DFT results

compound & symmetry & functional & direction-averaged plasma frequency [eV] \\
\hline
ZrMnAl & Imma & r2SCAN, from the Fermi surface & 3.29 \\
Co$_2$FeMn & P4/mmm, #123 & r2SCAN, from the Fermi surface & 4.44 \\